DFT results

1. CNNb2Ta2 in Imm2: BEEF-vdW N(E) within ~0.2 eV of EF 0.785 states/eV per atom